First-principles data

Compound	Symmetry	Functional	Calculated band-gap energy [eV]
La3Li3Bi4	I-43d	DFT (PBEsol)	0.37